Formula & Space group & Functional & Result \\
\hline
TiNiGa & P6_3/mmc & r2SCAN meta-GGA & mean Bader charge (Ti) 1.28 e; mean Bader charge (Ni) -0.85 e; mean Bader charge (Ga) -0.43 e \\
BaMn6O12 & C2/m & r²SCAN+U & mean Bader charge (Ba) 1.69 e; mean Bader charge (Mn) 1.96 e; mean Bader charge (O) -1.12 e \\
La2Rh2O7 & Fd-3m & r2SCAN meta-GGA & mean Bader charge (La) 2.16 e; mean Bader charge (Rh) 1.64 e; mean Bader charge (O) -1.09 e \\
SrPdZn4 & Pmma & r2SCAN meta-GGA & mean Bader charge (Sr) 1.35 e; mean Bader charge (Pd) -0.94 e; mean Bader charge (Zn) -0.10 e \\
La6Rh3Zn & P21/m & r2SCAN meta-GGA & mean Bader charge (La) 1.16 e; mean Bader charge (Rh) -1.86 e; mean Bader charge (Zn) -1.37 e \\
Rh2Te3 & R-3c & r2SCAN meta-GGA & mean Bader charge (Rh) -0.15 e; mean Bader charge (Te) 0.10 e \\
RhZnSn4 & I4/mcm & r2SCAN meta-GGA & mean Bader charge (Rh) -0.83 e; mean Bader charge (Zn) 0.20 e; mean Bader charge (Sn) 0.16 e \\
Ba3CaO4 & Amm2 & r2SCAN meta-GGA & mean Bader charge (Ba) 1.48 e; mean Bader charge (Ca) 1.52 e; mean Bader charge (O) -1.49 e \\
AgZn6Al2 & C2/m & r2SCAN meta-GGA & mean Bader charge (Ag) -1.07 e; mean Bader charge (Zn) -0.19 e; mean Bader charge (Al) 1.10 e \\
AgCuGa2Te2Se2 & C2 & r²SCAN+rVV10 & mean Bader charge (Ag) 0.22 e; mean Bader charge (Cu) 0.34 e; mean Bader charge (Ga) 0.88 e; mean Bader charge (Te) -0.43 e; mean Bader charge (Se) -0.73 e \\
La2CoCuC & P4/mmm & r2SCAN meta-GGA & mean Bader charge (La) 1.42 e; mean Bader charge (Co) -0.24 e; mean Bader charge (Cu) -1.08 e; mean Bader charge (C) -1.53 e \\
ScAgGe & P-6m2 & r2SCAN meta-GGA & mean Bader charge (Sc) 1.57 e; mean Bader charge (Ag) -0.80 e; mean Bader charge (Ge) -0.78 e \\
CsLiTlCl3 & P21/m & r²SCAN+rVV10 & mean Bader charge (Cs) 0.86 e; mean Bader charge (Li) 0.90 e; mean Bader charge (Tl) 0.72 e; mean Bader charge (Cl) -0.83 e \\
Ba3GaSb & C2/m & r²SCAN+rVV10 & mean Bader charge (Ba) 1.03 e; mean Bader charge (Ga) -1.26 e; mean Bader charge (Sb) -1.84 e \\
VO(AsO4) & Pnma & r2SCAN meta-GGA & mean Bader charge (V) 2.36 e; mean Bader charge (As) 2.90 e; mean Bader charge (O) -1.05 e \\
ScRh4CuAl2 & P4/mmm & r2SCAN meta-GGA & mean Bader charge (Sc) 1.58 e; mean Bader charge (Rh) -1.36 e; mean Bader charge (Cu) 0.17 e; mean Bader charge (Al) 1.84 e \\
Ag6TeS2 & C2/m & r²SCAN+rVV10 & mean Bader charge (Ag) 0.28 e; mean Bader charge (Te) -0.36 e; mean Bader charge (S) -0.66 e \\
Ag2In8Sn & P-1 & r2SCAN meta-GGA & mean Bader charge (Ag) -0.43 e; mean Bader charge (In) 0.13 e; mean Bader charge (Sn) -0.15 e \\
Pd3PtSn & Pnma & r2SCAN meta-GGA & mean Bader charge (Pd) -0.18 e; mean Bader charge (Pt) -0.40 e; mean Bader charge (Sn) 0.96 e \\
Y2Cu7 & R-3m & r2SCAN meta-GGA & mean Bader charge (Y) 1.62 e; mean Bader charge (Cu) -0.46 e \\
SrAg3Ge & P4/nmm & r2SCAN meta-GGA & mean Bader charge (Sr) 1.42 e; mean Bader charge (Ag) -0.31 e; mean Bader charge (Ge) -0.48 e \\
C13H10N2O4 & P21 & r²SCAN+rVV10 & mean Bader charge (C) 0.24 e; mean Bader charge (H) 0.13 e; mean Bader charge (O) -0.86 e; mean Bader charge (N) -0.48 e \\
Pd12Cu6Ga & R-3 & r2SCAN meta-GGA & mean Bader charge (Pd) -0.19 e; mean Bader charge (Cu) 0.25 e; mean Bader charge (Ga) 0.72 e \\
Sc5TiRh6 & Cmmm & r2SCAN meta-GGA & mean Bader charge (Sc) 1.58 e; mean Bader charge (Ti) 1.48 e; mean Bader charge (Rh) -1.56 e \\